Computed values

| compound | system | theory | remark | ⁶⁷Zn NMR quadrupolar coupling parameter C_Q [MHz] |
|---|---|---|---|---|
| amorphous InGaZnO4 | Zn atom (bonded to 4 O; 2.51 Å from the defect) at interstitial H (charge -1; as a hydroxyl; nearest metals Zn at 2.4 Å, Zn at 2.5 Å, In at 2.6 Å, Zn at 3.0 Å and Ga at 3.4 Å) | LAK on r2SCAN geometries | such values missed their lab check; a learned potential made the glass; metals trap two of the electrons, and in HSE06 such forms are almost never as stable as charge +1 | 32.3 |